Simulation summary

hydroxylated beta-Ga₂O₃ (010) surface with 5.8 terminal and 5.8 bridging OH groups per square nanometre, reaction O-H* + InCl3 → O-InCl2* + HCl (first ligand exchange), A = 1.37 nm² per surface cell | rev-vdW-DF2//r2SCAN+rVV10 (remark: r2SCAN+rVV10 missed its lab check on barriers; no saddle was found) | activation barrier relative to the adsorbed state 2.06 eV
clean Mo(110), reaction ZnEt2 → ZnEt* + Et* (ZnEt2 = diethylzinc), A = 1.12 nm² per cell | RPBE//r2SCAN+rVV10 (remark: r2SCAN+rVV10 missed its lab check on barriers; the saddle may be that of another motion) | activation energy from the adsorbed state -0.02 eV | ΔETS (vs. separated reactants) -0.39 eV
hydroxylated α-cristobalite SiO₂(101) with 4.9 single silanols per nm², reaction O-H* + Hf(MeCp)2Me(OMe) → O-Hf(MeCp)Me(OMe)* + MeCpH (first ligand exchange), A = 1.63 nm² per surface cell | r2SCAN+rVV10 (remark: this method missed its lab check on barriers) | activation barrier relative to the adsorbed state 1.22 eV | relative energy of the transition state (zero = separated reactants) 0.02 eV | reverse activation energy from the adsorbed products 0.83 eV | energetic span of the reaction path, desorption included (largest rise from any state to a later one) 1.22 eV
a-HfO₂ with a surface OH coverage of 6.7 per nm², reaction C3H7O* → C3H6 + O* + H* at a full inhibitor layer of isopropanol (bound by iPrOH + OH* → C3H7O* + H2O; 5.0 per nm²), A = 1.19 nm² per cell | HSE06-D3(BJ)//r2SCAN+rVV10 (remark: r2SCAN+rVV10 missed its lab check on layers' densities and losses; a lower path may exist; one patch of a glass that a learned potential made) | activation energy (E_act) 2.12 eV
bare Si(001)-2×1 surface, reaction BH3(g) → BH2* + H* (dissociative adsorption) at the two atoms of one dimer (bare Ge and bare Ge), A = 2.36 nm² per surface cell | rev-vdW-DF2//r2SCAN+rVV10 (remark: r2SCAN+rVV10 missed its lab check on barriers) | activation barrier relative to the adsorbed state 0.14 eV | relative energy of the transition state (zero = separated reactants) -1.12 eV | activation energy of the reverse reaction 0.17 eV
Si(001)-(2×1):H with rebonded SB steps, reaction Si2H6(g) + H* → SiH3* + SiH4(g) (exchange with a surface group; the molecule's Si atom gives one of its own H atoms to the leaving group, and takes the surface's) at a surface Si atom that is rebonded to a step, A = 4.73 nm² per surface cell | r2SCAN+rVV10 (remark: not checked against measurements) | activation barrier relative to the adsorbed state 1.84 eV | relative energy of the transition state (zero = separated reactants) 1.46 eV | reverse activation energy from the adsorbed products 1.95 eV | energetic span of the reaction path, desorption included (largest rise from any state to a later one) 1.84 eV
a-Al₂O₃ with a surface OH coverage of 7.2 per nm², reaction O-H* + Ru(dmbd)(CO)3 → O-Ru(CO)3(dmbd·H)* (Ru(dmbd)(CO)3 = tricarbonyl(2,3-dimethylbutadiene)ruthenium), A = 1.11 nm² per cell | optB88-vdW//r2SCAN+rVV10 (remark: r2SCAN+rVV10 missed its lab check on barriers; a lower path may exist; one patch of a glass that a learned potential made; the slab has a lower form) | activation energy from the adsorbed state 1.24 eV | ΔETS (vs. separated reactants) 0.11 eV
Mg-substituted GaN(0001) (one Mg at the closest equivalent top-layer position with no bond to the reaction site, surface otherwise H-covered), reaction NH3(g) + CH3* → NH2* + CH4(g) (exchange with a surface group; the molecule's H atom bonds to the surface group's C atom, and the rest of the molecule stays on the surface) at a surface Ga atom, 3/4 ML H, with an H-terminated Ga neighbour, 1.05 nm² supercell | r2SCAN+rVV10 (remark: not checked against measurements; other bonds change too; the surface rearranged as it relaxed) | E_act, measured from the start of the reaction coordinate 1.45 eV | relative energy of the transition state (zero = separated reactants) -0.29 eV | reverse activation energy from the adsorbed products 0.48 eV